First-principles data

Calculations on the aqueous equilibrium [Pb(C2H4NO2)(H2O)3]⁺ + C2H4NO2⁻ ⇌ [Pb(C2H4NO2)2] + 3 H2O (ligand, in any protonation state: glycinate) with ωB97M-V/SMD//B3LYP-D4 with 12 explicit outer waters plus a DLPNO-CCSD(T) correction found without them (remark: the same calculation in ωB97M-V/SMD missed its lab check; the method's mean absolute error on like measurements is 2.3 log units) yield a log10 of the binding constant at 25 °C of 3.8.
With HSE06 hybrid DFT, we obtain for silver on the aluminum site (Ag_{Al}) in ordered In0.75Al0.25As in P-43m (ordered alloy, chemical potentials referenced to the elemental phases) (remark: not converged with the cell's size; not checked against measurements) a formation energy with Fermi level at valence band top (charge 0) of 3.31 eV.
Calculations on iridium on the tin site (Ir_{Sn}) in rutile SnO2 (charge +2, spin 1/2, about D2h symmetry, nucleus: Ir with 6 O at 1.87 to 1.95 Å, part of the defect and with the most spin) with PBEsol on HSE06 geometries yield a net spin on the atom (in its Voronoi cell) of 0.474 electrons.
Calculations on silver on the aluminum site (Ag_{Al}) in sapphire (Al2O3) (μ_tot(q = -1) = 1 μB, μ_tot(q = -2) = 0 μB) with DD-r2SCAN (remark: from an extrapolated curve; such barriers missed their lab check, and real ones can be far lower) yield a classical capture barrier from the configuration-coordinate curves (hole capture at charge -2) of 1.91 eV.
Calculations on rock salt GaN with Ca on 8.33% of the cation sites and Sn on 8.33% of the cation sites (stress-free, one quasi-random Ga40Ca4Sn4N48 cell) with HSE06 on r2SCAN+rVV10 geometries (remark: the same calculation in r2SCAN+rVV10 missed its lab check) yield an energy relative to the wurtzite phase of 730.0 meV per formula unit.
With rev-vdW-DF2, we obtain for the reaction MoCl5* + Si* -> MoCl4* + SiCl* on silicon-terminated Mo3Si(110) precovered with 8.9 Si/nm² (periodic surface cell of 1.35 square nanometres) a Mo-Cl distance in the transition state (breaking bond) of 3.19 Å, a Cl-Si distance in the transition state (forming bond) of 2.25 Å, a magnitude of the transition state's imaginary frequency (rigid slab) of 28 cm-1, a net Bader charge on the adsorbate in the transition state of -0.73 e and a zero-point correction to the forward barrier of -0.02 eV.
Calculations on the vacancy–calcium complex (V_{Ga}–Ca_{Ga}) in β-Ga2O3 (first Ga site 4-coordinate by O, mean 1.84 Å, second Ga site 6-coordinate by O, mean 2.00 Å, spin-only moments 2 μB (charge 0) and 1 μB (charge -1)) with HSE06 hybrid DFT (remark: the same atoms are lower as another defect; the host also self-traps holes; such barriers missed their lab check, and real ones can be far lower) yield a Marcus capture barrier (hole capture at charge -1) of 0.04 eV.
With transition-state theory on r2SCAN+rVV10, we obtain for a single Mo adatom on Al(111) with Mg in a quarter of its top layer (remark: not checked against measurements; the adatom is metastable, as it's lower once it enters or rearranges the surface; functionals disagree on its spin; the added element's arrangement is assumed) a rate per path of hopping in the easiest direction (25 °C) of 140 s⁻¹, a rate per path of hopping in the easiest direction (100 °C) of 17000 s⁻¹, a rate per path of hopping in the easiest direction (250 °C) of 3.9e+06 s⁻¹ and a rate per path of hopping in the easiest direction (400 °C) of 8e+07 s⁻¹.
Calculations on a Mo atom (bonded to 1 O at 2.07 Å and 8 Mo at 2.58 to 3.23 Å; 2.5 Å from the defect's centre; in the electrode's outer plane) at an O vacancy (1.2 Å outside the electrode's outer plane) in a stack of amorphous Al2O3 between Mo(110) electrodes with 6.2 more O per nm² with r2SCAN ΔSCF (remark: atoms' shifts narrowly missed their lab check; one small model of the interface; the stack has a lower, rebuilt form) yield a core-level Mo 3d5/2 binding energy (from the Fermi level, calibrated to one measured line) of 228.02 eV and a core-level Mo 3d binding-energy shift (relative to the mean line inside the electrode without the defect) of -0.05 eV.
Calculations on one impact of a neutral 50 eV Kr atom on (100)-oriented Si slab with a 2×1 reconstruction and every dimer atom singly terminated by Cl (normal-incidence trajectory, lateral offset 1.91 Å from Si (1.2 Å below top) and 0.14 Å from Si (2.5 Å below top), T = 0 K, depths from the top host atom (positive into the slab)) with r2SCAN molecular dynamics (remark: the slab is thin for this impact; one trajectory, not a mean) yield a depth of the projectile (at 1.2 fs) of -4.71 Å, a depth of the projectile (at 7.3 fs) of -4.06 Å, a depth of the projectile (at 13.3 fs) of -3.41 Å, a depth of the projectile (at 19.4 fs) of -2.76 Å, a depth of the projectile (at 25.6 fs) of -2.11 Å and a depth of the projectile (at 31.8 fs) of -1.46 Å.
With LAK on r2SCAN geometries, we obtain for heavily Cl-doped GaN (P6₃mc) at a doping level of 6.1×10²⁰ cm⁻³ (1.39% of N replaced) (neutral dopants arranged periodically, fixed undoped r2SCAN cell, without spin-orbit interaction) (remark: the same calculation in HSE06 missed its lab check) a Fermi level above the valence band edge of 3.964 eV, a rise of the absorption edge of 1.453 eV, an optical effective mass of the electrons of 0.463 m_e and a unscreened plasma energy of 1.91 eV.
Calculations on a Ge_Ga substituent at a Ga dangling-bond site with three N back-bonds near the SiO2/polar-Al0.25Ga0.75N interfaces (in Al0.25Ga0.75N, 0.6 Å from the metal-polar Al0.25Ga0.75N(0001)/SiO2 interface (no. 1)) with HISS (remark: one site in one model; one charge is only metastable; the defect moves or rebonds away from this site; the carrier is trapped on other atoms nearby; the same calculation in HSE06 missed its lab check) yield a transition level above valence band of Al0.25Ga0.75N (-1/-2) of 4.92 eV.
With PBEsol ΔSCF on r2SCAN+rVV10 geometries, we obtain for a surface Al atom (bonded to 3 N, and to F of the adsorbate; 0.2 Å above the adsorbate-free surface's top heavy atom) beside reacted MoF6 (split into F4Mo (on Al and N) and 2 × F (on Al)) on bare AlN(10-10) (coverage 1.08 per nm²) (remark: its lab check passed, but had no case like this; other products may be lower) a core-level Al 2p3/2 binding-energy shift (relative to the substrate's own line) of -0.19 eV.
Calculations on an O atom (bonded to 1 Ga and 3 Zn; 3.78 Å from the defect) at interstitial H (charge -1; as a hydroxyl; nearest metals Zn at 2.5 Å, Zn at 2.5 Å, Zn at 2.7 Å, Ga at 2.8 Å and In at 3.1 Å) in amorphous In-Ga-Zn oxide (In:Ga:Zn = 1:1:2) with HSE06 on r2SCAN geometries (remark: such values missed their lab check; a learned potential made the glass; it may ionize in a larger cell; metals trap two of the electrons, and in HSE06 such forms are almost never as stable as charge +1; includes a lasting rearrangement of the glass) yield a quadrupole coupling C_Q of ¹⁷O of -3.49 MHz.
Calculations on a near-interface Si-O bond in amorphous SiO2/β-Ga2O3(-201) (1.7 Å into the amorphous SiO2 from interface 1, total charge 0, reaction: Si-O + H2O → Si-OH + H-O) with RPBE + transition-state theory with a kT/h prefactor (remark: one path at one site in one model; the bonds that change differ from those named; not checked against measurements) yield a log10 of the zero-point-corrected reverse rate per second (at 125 °C) of -1.7 and a log10 of the zero-point-corrected reverse rate per second (at 400 °C) of 4.5.
With harmonic transition-state theory on RPBE//rev-vdW-DF2, we obtain for the reaction SiClOCH3* → CH3O* + SiCl* on Si-terminated ZrSi2(021) (axes c < a < b) (remark: the barrier may be too low, as DFT didn't follow the whole path) a log10 of the forward rate constant in s⁻¹ (200 °C) of 2.7, a log10 of the forward rate constant in s⁻¹ (300 °C) of 4.3, a log10 of the forward rate constant in s⁻¹ (400 °C) of 5.4 and a log10 of the backward rate constant in s⁻¹ (300 °C, per site at unit coverages) of -0.9.
Calculations on SiCl4 adsorbed on the N(CH3)2-precovered Si-terminated TaSi2(10-12) surface (3.9 N(CH3)2/nm²) (periodic surface cell of 1.53 square nanometres) with rev-vdW-DF2 (remark: this method missed its lab check on clean surfaces) yield an adsorption energy (negative if bound) of -0.38 eV and a change in adsorption energy from the clean surface (positive if weaker) of 0.03 eV.
Calculations on the reaction AlH3(N(CH3)3)* → AlH2(N(CH3)3)* + H* on Ir(111) precovered with 1.9 hfac per nm² (1.61 nm² cell, hfac: hexafluoroacetylacetonate) with harmonic transition-state theory on rev-vdW-DF2 (remark: this method missed its lab check on clean surfaces' barriers; it may split as it lands; may be too fast, as any rise to the separated fragments isn't counted) yield a log10 of the forward rate constant in s⁻¹ (200 °C) of 12.1, a log10 of the forward rate constant in s⁻¹ (300 °C) of 12.3 and a log10 of the forward rate constant in s⁻¹ (400 °C) of 12.5.
With r2SCAN meta-GGA, we obtain for a Zn atom (with a share of the trapped electrons; neighbours O at 1.96, 2.01 and 2.04 Å; nearest metal In at 2.61 Å; 1.57 Å from the defect) at an O vacancy (charge 0; the missing O was bonded to 1 In and 3 Zn; nearest metals Zn at 1.6 Å, In at 1.6 Å, Zn at 2.2 Å, Zn at 2.8 Å and In at 3.3 Å) in amorphous In-Zn-O with In:Zn = 1:2 (remark: a learned potential made the glass; it may ionize in a larger cell) a gain of s electrons in the atom's sphere (relative to the same atom without the defect) of 0.05.
Calculations on the reaction Mo(acac)3* + O* → Mo(acac)2* + CH3C(O)2CHC(CH3)O* on Mo(110) precovered with 6.8 O per nm² (1.75 nm² cell, acac: acetylacetonate) with harmonic transition-state theory on r2SCAN+rVV10//rev-vdW-DF2 (remark: the same calculation in rev-vdW-DF2 missed its lab check on clean surfaces' barriers; a lower path, on which other bonds change too, may exist; may be too fast, as any rise to the separated fragments isn't counted) yield a log10 of the forward rate constant in s⁻¹ (200 °C, per site at unit coverages) of -7.2, a log10 of the forward rate constant in s⁻¹ (300 °C, per site at unit coverages) of -3.6 and a log10 of the forward rate constant in s⁻¹ (400 °C, per site at unit coverages) of -1.1.
Calculations on the aqueous [Co(NH2OH)3(H2O)3]²⁺ ion (octahedral, quartet, ligand bound by 1 O on N and 2 amine N, protonated at O on N ×2 and amine N; ligand, in any protonation state: hydroxylamine) with B3LYP-D4/C-PCM with 12 explicit outer waters yield a mean bond length from Co to the ligand's O on N of 2.063 Å, a mean bond length from Co to the ligand's amine N of 2.155 Å, a mean bond length from Co to water of 2.150 Å, a number of hydrogen bonds donated to the outer waters of 8 and a number of hydrogen bonds accepted from the outer waters of 4.
Calculations on a shorted capacitor of tetragonal (P4mm) PbTiO3 (001) between O-ended IrO2(110) electrodes (11 cation planes thick, ending in TiO2, rutile IrO2 strained to fit the film, abrupt single-domain model, planes counted from the interface that the polarization points away from) with r2SCAN+rVV10 (remark: not checked against measurements; an electrode reconstructed) yield a mean cation Bader charge in cation plane 7 of 2.29 e, a mean cation Bader charge in cation plane 8 of 1.43 e, a mean cation Bader charge in cation plane 9 of 2.28 e, a mean cation Bader charge in cation plane 10 of 1.35 e and a mean cation Bader charge in cation plane 11 of 2.21 e.
Calculations on the band of the O-H stretch of hydrogen-bonded OH bonded to two Hf and Mo (one mode per cell) at the reacting site after the step N-H* + MoO2Cl2 → N-MoO2Cl* + HCl on aminated monoclinic HfO2(001), with 3.8 bridging NH2 and 3.8 bridging OH per nm² (1.1 nm² cell) with r2SCAN+rVV10 (remark: not checked against measurements; the product may have lower forms) yield an infrared intensity (per cell, field normal to the surface) of 3.2 km/mol.
With HSE06 hybrid DFT, we obtain for the magnesium–fluorine complex (Mg_{Al}–F_{O}) in rhombohedral perovskite AlLaO3 (most stable geometry for each charge state) (remark: rough, as the host's stress is far from linear; not checked against measurements) a pressure coefficient of the transition level's height above the valence band (+1/0) of -5 meV/GPa and a pressure coefficient of the transition level's depth below the conduction band (+1/0) of -4 meV/GPa.